| crystal | case | theory | remark | relative energy of the final state (zero: separated neutral dangling bond and HCl gas molecule) [eV] |
|---|---|---|---|---|
| a Si dangling bond (backed by three C) near the interface of Al2O3 on 4H-SiC(0001) | 0.8 Å into the 4H-SiC from interface 1, the Si face, (0001), of 4H-SiC against Al2O3, total charge 0, reaction: Si• + HCl → Si-Cl + H | LC-ωPBE | one path at one site in one model; the path dips below its end; not checked against measurements | 0.30 |